Within DFT-HSE06, rock-salt CaO (space group Fm-3m) is found to have a strong-absorption onset (α = 10 μm⁻¹) of 5.812 eV, a R at 589 nm of 8.688 %, a refractive index n (λ = 589 nm) of 1.836, an optical extinction coefficient at a wavelength of 589 nm of 0.000, a refractive index n (λ = 193 nm) of 2.253 and an optical extinction coefficient at a wavelength of 193 nm of 0.319. In the lab, it shows a refractive index of 1.84 (lime, average index).
Within GW (G₀W₀@r2SCAN), trigonal SrBi2O6 (space group P-31m, No. 162) (uniaxial strain ∥ [11-20]: +1%) is found to have a strong-absorption onset (α = 10 μm⁻¹) of 3.672 eV, a R at 589 nm of 11.90 %, a refractive index n (λ = 589 nm) of 2.053, an optical extinction coefficient at a wavelength of 589 nm of 0.000, a refractive index n (λ = 193 nm) of 2.077 and an optical extinction coefficient at a wavelength of 193 nm of 0.552.
Within DFT-r2SCAN, SnTiBr6 (space group Fm-3m) is found to have a strong-absorption onset (α = 10 μm⁻¹) of 2.081 eV, a R at 589 nm of 34.51 %, a refractive index n (λ = 589 nm) of 3.768, an optical extinction coefficient at a wavelength of 589 nm of 0.527, a refractive index n (λ = 193 nm) of 1.263 and an optical extinction coefficient at a wavelength of 193 nm of 0.435.
wolframite-type InNbO4 (uniaxial strain ∥ [010]: +1%) was studied in DFT-PBEsol, where its strong-absorption onset (α = 10 μm⁻¹) equals 3.704 eV, its R at 589 nm equals 18.38 %, its refractive index n (λ = 589 nm) equals 2.501, its optical extinction coefficient at a wavelength of 589 nm equals 0.000, its refractive index n (λ = 193 nm) equals 1.827 and its optical extinction coefficient at a wavelength of 193 nm equals 1.253.
Within r2SCANh, monoclinic InTaP2O8 (space group C2/m, No. 12) is found to have a strong-absorption onset (α = 10 μm⁻¹) of 5.434 eV, a R at 589 nm of 8.404 %, a refractive index n (λ = 589 nm) of 1.817, an optical extinction coefficient at a wavelength of 589 nm of 0.000, a refractive index n (λ = 193 nm) of 2.125 and an optical extinction coefficient at a wavelength of 193 nm of 1.299.
trigonal MnSe (space group P-3m1, No. 164) (under biaxial strain of +1% in the (0001) plane) was studied in r2SCAN+rVV10, where its strong-absorption onset (α = 10 μm⁻¹) equals 2.490 eV, its R at 589 nm equals 25.67 %, its refractive index n (λ = 589 nm) equals 3.048, its optical extinction coefficient at a wavelength of 589 nm equals 0.129, its refractive index n (λ = 193 nm) equals 2.309 and its optical extinction coefficient at a wavelength of 193 nm equals 1.613. When unstrained MnSe (Fm-3m) is measured, the refractive index is 2.83 (long-wavelength limit, n infinity).
Within rev-vdW-DF2, tetragonal MgSn2Zn3O6 (space group P4mm, No. 99) is found to have a strong-absorption onset (α = 10 μm⁻¹) of 2.438 eV, a R at 589 nm of 21.37 %, a refractive index n (λ = 589 nm) of 2.687, an optical extinction coefficient at a wavelength of 589 nm of 0.271, a refractive index n (λ = 193 nm) of 1.696 and an optical extinction coefficient at a wavelength of 193 nm of 1.323.
Within DFT-HSE06, RbScGaF7 (space group Amm2) is found to have a strong-absorption onset (α = 10 μm⁻¹) of 8.602 eV, a R at 589 nm of 3.776 %, a refractive index n (λ = 589 nm) of 1.482, an optical extinction coefficient at a wavelength of 589 nm of 0.000, a refractive index n (λ = 193 nm) of 1.596 and an optical extinction coefficient at a wavelength of 193 nm of 0.000.
Within DFT-HSE06, rhombohedral LiAlS2 (space group R3m, No. 160) is found to have a strong-absorption onset (α = 10 μm⁻¹) of 5.415 eV, a R at 589 nm of 15.40 %, a refractive index n (λ = 589 nm) of 2.292, an optical extinction coefficient at a wavelength of 589 nm of 0.000, a refractive index n (λ = 193 nm) of 3.546 and an optical extinction coefficient at a wavelength of 193 nm of 1.087.
Within DFT-PBEsol, orthorhombic SrTaNO2 (space group Pmc2_1, No. 26) (uniaxial strain ∥ [010]: +1%) is found to have a strong-absorption onset (α = 10 μm⁻¹) of 2.622 eV, a R at 589 nm of 23.26 %, a refractive index n (λ = 589 nm) of 2.826, an optical extinction coefficient at a wavelength of 589 nm of 0.304, a refractive index n (λ = 193 nm) of 1.692 and an optical extinction coefficient at a wavelength of 193 nm of 1.183.
Within evGW0@r2SCAN, chalcopyrite AgInSe2 (space group I-42d, No. 122) is found to have a strong-absorption onset (α = 10 μm⁻¹) of 2.144 eV, a R at 589 nm of 25.17 %, a refractive index n (λ = 589 nm) of 2.937, an optical extinction coefficient at a wavelength of 589 nm of 0.447, a refractive index n (λ = 193 nm) of 2.439 and an optical extinction coefficient at a wavelength of 193 nm of 1.613. Experimentally, AgInSe2 (I-42d) has a refractive index of 2.62 (chalcopyrite, at 10600 nm).
monoclinic Al2F3 (space group C2/m, No. 12) (using the In2F3 cell parameters) was studied in evGW@r2SCAN, where its strong-absorption onset (α = 10 μm⁻¹) equals 2.783 eV, its R at 589 nm equals 18.00 %, its refractive index n (λ = 589 nm) equals 2.474, its optical extinction coefficient at a wavelength of 589 nm equals 0.000, its refractive index n (λ = 193 nm) equals 1.144 and its optical extinction coefficient at a wavelength of 193 nm equals 1.047.
rhombohedral ordered Cd0.75Hg0.25S (space group R3m, No. 160) was studied in DFT-HSE06, where its strong-absorption onset (α = 10 μm⁻¹) equals 3.033 eV, its R at 589 nm equals 19.29 %, its refractive index n (λ = 589 nm) equals 2.514, its optical extinction coefficient at a wavelength of 589 nm equals 0.333, its refractive index n (λ = 193 nm) equals 2.806 and its optical extinction coefficient at a wavelength of 193 nm equals 1.101.
cubic Cs2AgSbF6 (space group Fm-3m, No. 225) was studied in DFT-PBEsol, where its strong-absorption onset (α = 10 μm⁻¹) equals 2.907 eV, its R at 589 nm equals 11.16 %, its refractive index n (λ = 589 nm) equals 2.003, its optical extinction coefficient at a wavelength of 589 nm equals 0.000, its refractive index n (λ = 193 nm) equals 1.657 and its optical extinction coefficient at a wavelength of 193 nm equals 0.368.
cubic Ba2MgMoO6 (space group Fm-3m, No. 225) was studied in DFT-PBEsol, where its strong-absorption onset (α = 10 μm⁻¹) equals 2.798 eV, its R at 589 nm equals 19.88 %, its refractive index n (λ = 589 nm) equals 2.609, its optical extinction coefficient at a wavelength of 589 nm equals 0.001, its refractive index n (λ = 193 nm) equals 2.510 and its optical extinction coefficient at a wavelength of 193 nm equals 0.211.
trigonal ScGeIO6 (space group P312, No. 149) (using the ScPbIO6 cell parameters) was studied in DFT-PBEsol (remark: doubtful: two programs disagree under PBEsol), where its strong-absorption onset (α = 10 μm⁻¹) equals 2.118 eV, its optical extinction coefficient at a wavelength of 589 nm equals 0.463 and its refractive index n (λ = 193 nm) equals 2.120.